| crystal | case | method | remark | E(-1/-2) − E<sub>V</sub>, with E<sub>V</sub> of amorphous Si<sub>3</sub>N<sub>4</sub> [eV] |
|---|---|---|---|---|
| Si dangling bond (backed by two N and one O) with As in place of the Si near the interface of SiO2 on Si3N4 | 0.7 Å deep in a-Si<sub>3</sub>N<sub>4</sub>, measured from interface 2 | DFT-r2SCAN | one site in one model; the glass itself may hold the carrier; the same calculation in HSE06 missed its lab check | 2.93 |